Computed values

bare C54-TiSi2(001) substrate against an amorphous SiO2 substrate with 4.1 × 10¹⁴ OH/cm², initial uptake of tricarbonyl(trimethylenemethane)ruthenium after the inhibitor (dimethylamino)trimethylsilane (100 Pa; a full layer wherever it stays), precursor pressure at the surface 10 Pa / transition-state theory on r²SCAN+rVV10 (no better than guessing on published processes) (remark: this method missed its lab check on sticking probabilities; first steps on ideal surfaces, not a film's selectivity; one patch of a glass that a learned potential made; the limits are for a further step that takes 1 s or no time; the reference surface relaxed to a lower form; the slab has a lower form; this approach missed its lab check on selectivity; uptake on SiO2 is rough; uptake on TiSi2(001) is rough) / lower bound on log₁₀(r_TiSi2(001)/r_SiO2) at 150 °C: 27.9 / lower bound on log₁₀(r_TiSi2(001)/r_SiO2) at 250 °C: 20.0 / upper limit of the common logarithm of the ratio of the uptake rate on the (001) surface of TiSi2 to that on SiO2 at 150 °C: 37.5 / upper limit of the common logarithm of the ratio of the uptake rate on the (001) surface of TiSi2 to that on SiO2 at 250 °C: 33.4